a-Si3N4 with an areal density of 4.3 per nm² for NH2 and 4.3 per nm² for NH, reaction N-H* + MoCl5 → N-MoCl4* + HCl at a full inhibitor layer of 1,2-ethanedithiol (bound by ethanedithiol + NH2* → C2H5S2* + NH3; 3.4 per nm²), less one molecule per cell,, 1.16 nm² cell by HSE06-D3(BJ)//r2SCAN+rVV10 (remark: not checked against measurements; an unconfirmed saddle; its edge-sharing tetrahedra may be unusually reactive; one patch of a glass that a learned potential made; the reference layer relaxed to a lower form; the slab has a lower form) => transition-state energy (relative to the separated reactants) -0.12 eV, activation barrier (from the adsorbed state) 1.31 eV, shift of the transition-state energy by the inhibitor (inhibited less uninhibited surface, each at its best site) 1.15 eV
amorphous SiO2 film surface with an areal OH density of 4.1/nm², reaction O-H* + MoOF4 → O-MoOF3* + HF at a full inhibitor layer of bis(dimethylamino)dimethylsilane (bound by SiMe2(NMe2)2 + H* → SiC4H12N* + C2H7N; 2.1 per nm²), less one molecule per cell,, 1.45 nm² cell by HSE06-D3(BJ)//r2SCAN+rVV10 (remark: not checked against measurements; one patch of a glass that a learned potential made; the reference layer relaxed to a lower form; the slab has a lower form) => transition-state energy (relative to the separated reactants) 0.05 eV, shift of the transition-state energy by the inhibitor (inhibited less uninhibited surface, each at its best site) 0.56 eV, reaction energy (from the separated reactants to the adsorbed products) -0.28 eV, reaction energy (from the separated reactants to the separated products) 0.15 eV
bare Cu(110) surface, reaction [C4H9S]* + Hf(NMe2)4 → NMe2* + [C4H9S]Hf(NMe2)3 (Hf(NMe2)4 = tetrakis(dimethylamido)hafnium) at a full inhibitor layer of butanethiol (bound by BuSH → C4H9S* + ½ H2; 5.6 per nm²), less one molecule per cell,, 1.08 nm² cell by rev-vdW-DF2//r2SCAN+rVV10 (remark: not checked against measurements; a higher saddle may lie on the way; a surface atom is drawn up, over an unknown barrier; an inhibitor lifts off the surface, over an unknown barrier; from a constrained structure, not a true saddle; the true top may be higher) => transition-state energy (relative to the separated reactants) 1.70 eV, activation barrier (from the adsorbed state) 2.36 eV
clean TiN(100), reaction Ru(EtCp)2 → C14H17Ru* + H* (by C-H scission, on the surface's metal atoms; Ru(EtCp)2 = bis(ethylcyclopentadienyl)ruthenium) at a full inhibitor layer of butanethiol (bound by BuSH → C4H9S* + ½ H2; 5.6 per nm²), 1.78 nm² cell by r2SCAN+rVV10 (remark: not checked against measurements; from a constrained structure, not a true saddle; the inhibitors move aside, over an unknown barrier; the reference layer relaxed to a lower form) => transition-state energy (relative to the separated reactants) 3.79 eV, shift of the transition-state energy by the inhibitor (inhibited less uninhibited surface, each at its best site) 3.47 eV
amorphous Al2O3 film surface with an areal OH density of 7.2/nm², reaction O-H* + Ru(EtCp)2 → O-Ru(EtCp)* + EtCpH (Ru(EtCp)2 = bis(ethylcyclopentadienyl)ruthenium) at a full inhibitor layer of acetic acid (bound by AcOH + OH* → C2H3O2* + H2O; 5.4 per nm²), 1.11 nm² cell by rev-vdW-DF2//r2SCAN+rVV10 (remark: not checked against measurements; from a constrained structure, not a true saddle; one patch of a glass that a learned potential made; the reference layer relaxed to a lower form; the slab has a lower form) => transition-state energy (relative to the separated reactants) 5.47 eV, shift of the transition-state energy by the inhibitor (inhibited less uninhibited surface, each at its best site) 4.53 eV
hydroxylated (-111) surface of monoclinic HfO2, bearing 2.3 terminal and 2.3 bridging OH groups per square nanometre, reaction O-H* + HfCl4 → O-HfCl3* + HCl (first ligand exchange), 1.31 nm² cell by RPBE//r2SCAN+rVV10 (remark: r2SCAN+rVV10 missed its lab check on barriers; a lower path may exist) => transition-state energy (relative to the separated reactants) 0.29 eV, reverse barrier (from an intermediate) 0.97 eV
hydrogenated amorphous silicon carbonitride (SiCN:H) with 21% H (modelled as Si46N32C26H28), reaction Si-H + H2O → Si-OH + H2 of one molecule with one Si-H bond, at one 1.49 Å bond picked for a low transition state and for a low product, with the attacked Si bonded to 1 H and 3 N, and the leaving H to 1 Si by r2SCAN+rVV10 (remark: barely checked against measurements; the glass is a bond-switching model; this glass's gap and easiest reactions may be those of defects; probably about 0.2 eV too low, to judge by coupled cluster on molecules) => transition-state energy (relative to the free gas and the empty glass) 0.75 eV, activation barrier (from the molecule's lowest state beside the bond) 1.45 eV
bare W(110) surface, reaction HfCp(OMe)3 → Hf(C5H5)(OMe)2* + OMe* (HfCp(OMe)3 = (cyclopentadienyl)trimethoxohafnium) at a full inhibitor layer of acetylacetone (enol) (bound by Hacac → C5H7O2* + ½ H2; 2.7 per nm²), 1.48 nm² cell by optB88-vdW//r2SCAN+rVV10 (remark: not checked against measurements) => transition-state energy (relative to the separated reactants) 1.76 eV, activation barrier (from the adsorbed state) 2.55 eV, shift of the transition-state energy by the inhibitor (inhibited less uninhibited surface, each at its best site) 4.58 eV, reaction energy (from the separated reactants to the adsorbed products) 0.39 eV
bare Ru(0001), reaction Ru(tmm)(CO)3 → Ru(tmm)(CO)2* + CO* (Ru(tmm)(CO)3 = tricarbonyl(trimethylenemethane)ruthenium) at a full inhibitor layer of ethanol (bound by EtOH → C2H5O* + ½ H2; 5.7 per nm²), 1.57 nm² cell by rev-vdW-DF2//r2SCAN+rVV10 (remark: not checked against measurements; the inhibitors move aside, over an unknown barrier; the top may be a constrained point on the way into the layer) => transition-state energy (relative to the separated reactants) 1.98 eV, shift of the transition-state energy by the inhibitor (inhibited less uninhibited surface, each at its best site) 5.31 eV
wurtzite-structure (B4) CoO(0001) with 5.7 bridging OH per nm², standing in for the native oxide of cobalt, reaction aniline → NHPh* + H* (by N-H scission), 1.40 nm² cell by rev-vdW-DF2//r2SCAN+rVV10 (remark: r2SCAN+rVV10 missed its lab check on barriers; a lower path may exist; this method nearly closes the oxide's gap) => transition-state energy (relative to the separated reactants) -0.57 eV
disordered RuO2 layer on Ru(0001), with 3.8 OH per nm² (a model of ruthenium's native oxide), reaction Ru(tmm)(CO)3 → Ru(tmm)(CO)2* + CO (Ru(tmm)(CO)3 = tricarbonyl(trimethylenemethane)ruthenium) at a full inhibitor layer of aniline (bound by aniline + OH* → C6H6N* + H2O; 3.8 per nm²), less one molecule per cell,, 1.57 nm² cell by optB88-vdW//r2SCAN+rVV10 (remark: not checked against measurements; from a constrained structure, not a true saddle; its electronic state is in doubt; one patch of a glass that a learned potential made; the true top may be higher) => transition-state energy (relative to the separated reactants) 0.53 eV, activation barrier (from the adsorbed state) 1.66 eV, shift of the transition-state energy by the inhibitor (inhibited less uninhibited surface, each at its best site) 0.24 eV
bare Mo(110), reaction Mo(NtBu)2(NMe2)2 → Mo(NtBu)(NMe2)2* + NtBu* (Mo(NtBu)2(NMe2)2 = bis(tert-butylimido)bis(dimethylamido)molybdenum) at a full inhibitor layer of bis(dimethylamino)dimethylsilane (bound by SiMe2(NMe2)2 → SiC6H17N2* + ½ H2; 2.0 per nm²), less one molecule per cell,, 1.54 nm² cell by r2SCAN+rVV10 (remark: not checked against measurements; an unconfirmed saddle; the inhibitors move aside, over an unknown barrier) => transition-state energy (relative to the separated reactants) -1.38 eV, activation barrier (from the adsorbed state) 0.13 eV, shift of the transition-state energy by the inhibitor (inhibited less uninhibited surface, each at its best site) 3.45 eV
amorphous MgAl2O4 network, reaction Mg-O + H2O → Mg-OH + H-O of one molecule with one Mg-O bond, at one 2.05 Å bond picked as typical, with the attacked Mg bonded to 5 O, and the leaving O to 3 Al and 1 Mg at angles of 96°, 111° and 114° to the bond by rev-vdW-DF2 on r2SCAN+rVV10 geometries (remark: barely checked against measurements; a learned potential made the glass; other bonds change too; probably about 0.2 eV too low, to judge by coupled cluster on molecules; the search is unsure in glasses with a metal; the attacked bond doesn't fully break) => transition-state energy (relative to the free gas and the empty glass) 1.24 eV
amorphous Ta2O5 film surface with an areal OH density of 4.7/nm², reaction O-H* + Ru(tmm)(CO)3 → O-Ru(CO)3(tmm·H)* (Ru(tmm)(CO)3 = tricarbonyl(trimethylenemethane)ruthenium) at a full inhibitor layer of trimethoxy(propyl)silane (bound by Si(nPr)(OMe)3 + H* → SiC5H13O2* + CH4O; 1.6 per nm²), 1.27 nm² cell by ωB97M-V//r2SCAN+rVV10 (remark: not checked against measurements; a higher saddle may lie on the way; an unconfirmed saddle; one patch of a glass that a learned potential made; the slab has a lower form) => transition-state energy (relative to the separated reactants) 0.73 eV, activation barrier (from the adsorbed state) 1.45 eV, shift of the transition-state energy by the inhibitor (inhibited less uninhibited surface, each at its best site) 0.49 eV
amorphous MoO3 with 4.1 OH/nm² (model of the native oxide on Mo), reaction [C6H6N]* + MoO2Cl2 → Cl* + [C6H6N]MoO2Cl at a full inhibitor layer of aniline (bound by aniline + OH* → C6H6N* + H2O; 2.7 per nm²), 1.46 nm² cell by HSE06-D3(BJ)//r2SCAN+rVV10 (remark: not checked against measurements; an unconfirmed saddle; its electronic state is in doubt; one patch of a glass that a learned potential made) => transition-state energy (relative to the separated reactants) 0.34 eV, activation barrier (from the adsorbed state) 1.20 eV
hydroxylated monoclinic ZrO2(-111) facet bearing 4.5 bridging OH groups per square nanometer, reaction O-H* + SiMe3(NMe2) → O-SiMe3* + HNMe2 (SiMe3(NMe2) = (dimethylamino)trimethylsilane), 1.33 nm² cell by rev-vdW-DF2//r2SCAN+rVV10 (remark: r2SCAN+rVV10 missed its lab check on barriers) => transition-state energy (relative to the separated reactants) -0.15 eV